First-principles data

With r2SCAN+rVV10, we obtain for CdTe (P63/m) an average volume of cadmium atoms by Bader partitioning of 24.9 Å^3 and an average volume of tellurium atoms by Bader partitioning of 47.0 Å^3.
With r2SCAN+U, we obtain for UFr$_2$F$_8$ (I4/mmm, no. 139) an average volume of francium atoms by Bader partitioning of 40.7 Å^3, an average volume of uranium atoms by Bader partitioning of 13.4 Å^3 and an average volume of fluorine atoms by Bader partitioning of 15.8 Å^3.
With r2SCAN+U, we obtain for HoMn$_2$O$_5$ (Pbam) an average volume of holmium atoms by Bader partitioning of 12.5 Å^3, an average volume of manganese atoms by Bader partitioning of 7.7 Å^3 and an average volume of oxygen atoms by Bader partitioning of 11.7 Å^3.
With r2SCAN+rVV10, we obtain for RbZnIF$_2$ (Cmcm) an average volume of rubidium atoms by Bader partitioning of 27.1 Å^3, an average volume of zinc atoms by Bader partitioning of 10.8 Å^3, an average volume of iodine atoms by Bader partitioning of 53.9 Å^3 and an average volume of fluorine atoms by Bader partitioning of 16.6 Å^3.
Calculations on YFe5Al (Pnma) with r2SCAN meta-GGA yield an average volume of yttrium atoms by Bader partitioning of 14.5 Å^3, an average volume of iron atoms by Bader partitioning of 15.0 Å^3 and an average volume of aluminum atoms by Bader partitioning of 13.1 Å^3.
With r2SCAN+rVV10, we obtain for CsRbSiTeSe$_2$ (C2/m) an average volume of cesium atoms by Bader partitioning of 40.2 Å^3, an average volume of rubidium atoms by Bader partitioning of 30.1 Å^3, an average volume of silicon atoms by Bader partitioning of 11.1 Å^3, an average volume of tellurium atoms by Bader partitioning of 54.2 Å^3 and an average volume of selenium atoms by Bader partitioning of 42.3 Å^3.
With r2SCAN meta-GGA, we obtain for Hf$_2$WRu$_5$B$_2$ (P4/mbm) an average volume of hafnium atoms by Bader partitioning of 12.2 Å^3, an average volume of tungsten atoms by Bader partitioning of 14.3 Å^3, an average volume of ruthenium atoms by Bader partitioning of 16.1 Å^3 and an average volume of boron atoms by Bader partitioning of 7.8 Å^3.
With r2SCAN+U, we obtain for CrNbF6 (P-1) an average volume of chromium atoms by Bader partitioning of 10.6 Å^3, an average volume of niobium atoms by Bader partitioning of 10.4 Å^3 and an average volume of fluorine atoms by Bader partitioning of 15.6 Å^3.
Calculations on NaSr2UF8 (I4/mmm) with r2SCAN+U yield an average volume of sodium atoms by Bader partitioning of 8.9 Å^3, an average volume of strontium atoms by Bader partitioning of 16.2 Å^3, an average volume of uranium atoms by Bader partitioning of 18.9 Å^3 and an average volume of fluorine atoms by Bader partitioning of 15.7 Å^3.
With r2SCAN meta-GGA, we obtain for Ca$_6$N$_3$Br$_2$F (P$\bar{3}$m1) an average volume of calcium atoms by Bader partitioning of 13.2 Å^3, an average volume of nitrogen atoms by Bader partitioning of 21.0 Å^3, an average volume of bromine atoms by Bader partitioning of 32.2 Å^3 and an average volume of fluorine atoms by Bader partitioning of 16.7 Å^3.
With r2SCAN meta-GGA, we obtain for MnFe$_5$Rh$_6$ (Cmmm) an average volume of manganese atoms by Bader partitioning of 10.3 Å^3, an average volume of iron atoms by Bader partitioning of 10.4 Å^3 and an average volume of rhodium atoms by Bader partitioning of 16.8 Å^3.
With r2SCAN meta-GGA, we obtain for Cs$_3$Ag$_2$HgF$_9$ (P$\bar{3}$m1) an average volume of cesium atoms by Bader partitioning of 31.7 Å^3, an average volume of silver atoms by Bader partitioning of 14.6 Å^3, an average volume of mercury atoms by Bader partitioning of 17.1 Å^3 and an average volume of fluorine atoms by Bader partitioning of 14.2 Å^3.
Calculations on Pd$_8$Zn$_2$As (Immm) with r2SCAN meta-GGA yield an average volume of palladium atoms by Bader partitioning of 16.2 Å^3, an average volume of zinc atoms by Bader partitioning of 11.4 Å^3 and an average volume of arsenic atoms by Bader partitioning of 13.6 Å^3.
With r2SCAN meta-GGA, we obtain for SrRhSn (C2/m) an average volume of strontium atoms by Bader partitioning of 20.4 Å^3, an average volume of rhodium atoms by Bader partitioning of 26.0 Å^3 and an average volume of tin atoms by Bader partitioning of 32.1 Å^3.
Calculations on TaMnRuAl (P4mm) with r2SCAN meta-GGA yield an average volume of tantalum atoms by Bader partitioning of 14.2 Å^3, an average volume of manganese atoms by Bader partitioning of 14.6 Å^3, an average volume of ruthenium atoms by Bader partitioning of 20.7 Å^3 and an average volume of aluminum atoms by Bader partitioning of 8.2 Å^3.
With r2SCAN meta-GGA, we obtain for beta-CaCu (Pnma) an average volume of calcium atoms by Bader partitioning of 16.3 Å^3 and an average volume of copper atoms by Bader partitioning of 30.9 Å^3.
With r2SCAN+rVV10, we obtain for TiSnS$_4$ (P2/m) an average volume of titanium atoms by Bader partitioning of 8.9 Å^3, an average volume of tin atoms by Bader partitioning of 14.1 Å^3 and an average volume of sulfur atoms by Bader partitioning of 26.4 Å^3.
With r2SCAN meta-GGA, we obtain for RbAcSiO4 (P21/m) an average volume of rubidium atoms by Bader partitioning of 28.0 Å^3, an average volume of actinium atoms by Bader partitioning of 22.1 Å^3, an average volume of silicon atoms by Bader partitioning of 2.8 Å^3 and an average volume of oxygen atoms by Bader partitioning of 18.1 Å^3.
With r2SCAN+rVV10, we obtain for Rb$_{11}$O$_5$Br (C2/m) an average volume of rubidium atoms by Bader partitioning of 28.6 Å^3, an average volume of oxygen atoms by Bader partitioning of 21.7 Å^3 and an average volume of bromine atoms by Bader partitioning of 43.7 Å^3.
With r2SCAN meta-GGA, we obtain for Ti$_4$NiInN$_2$ (P$\bar{6}$m2) an average volume of titanium atoms by Bader partitioning of 9.8 Å^3, an average volume of nickel atoms by Bader partitioning of 18.5 Å^3, an average volume of indium atoms by Bader partitioning of 23.7 Å^3 and an average volume of nitrogen atoms by Bader partitioning of 11.4 Å^3.
Calculations on Sr$_2$Ni$_4$InSb$_3$ (P$\bar{4}$m2) with r2SCAN meta-GGA yield an average volume of strontium atoms by Bader partitioning of 18.4 Å^3, an average volume of nickel atoms by Bader partitioning of 16.6 Å^3, an average volume of indium atoms by Bader partitioning of 21.6 Å^3 and an average volume of antimony atoms by Bader partitioning of 26.7 Å^3.
Calculations on ZrCo4B4 (P42/n) with r2SCAN meta-GGA yield an average volume of zirconium atoms by Bader partitioning of 11.9 Å^3, an average volume of cobalt atoms by Bader partitioning of 10.0 Å^3 and an average volume of boron atoms by Bader partitioning of 7.8 Å^3.
Calculations on LuMo$_6$S$_8$ (R$\bar{3}$) with r2SCAN meta-GGA yield an average volume of lutetium atoms by Bader partitioning of 14.9 Å^3, an average volume of molybdenum atoms by Bader partitioning of 13.1 Å^3 and an average volume of sulfur atoms by Bader partitioning of 22.0 Å^3.
With r2SCAN meta-GGA, we obtain for K$_4$Ru$_2$OF$_{10}$ (I4/mmm) an average volume of potassium atoms by Bader partitioning of 19.2 Å^3, an average volume of ruthenium atoms by Bader partitioning of 10.3 Å^3, an average volume of oxygen atoms by Bader partitioning of 11.2 Å^3 and an average volume of fluorine atoms by Bader partitioning of 15.6 Å^3.